Calculated properties

CoPdCu2In (space group P3m1), on the lattice of CoPdAu2In by PET-OMat-S (machine-learned potential) (remark: without LO-TO splitting) => highest-frequency Γ mode without LO–TO splitting 176 cm-1
tetragonal beryllium silver iodide BeAg₂I₄ (space group I-42m, No. 121) by PET-MAD-S 1.6 (machine-learned potential) (remark: without LO-TO splitting) => highest-frequency Γ mode without LO–TO splitting 403 cm-1
monoclinic Ga₂Fr₂Sb₂O (space group C2/m, No. 12) by PET-MAD-S 1.6 (machine-learned potential) (remark: without LO-TO splitting) => highest-frequency Γ mode without LO–TO splitting 625 cm-1
orthorhombic magnesium cadmium oxide Mg₃CdO₄ (space group Cmmm, No. 65), at a pressure of 10 GPa by PBEsol (remark: without LO-TO splitting) => highest-frequency Γ mode without LO–TO splitting 614 cm-1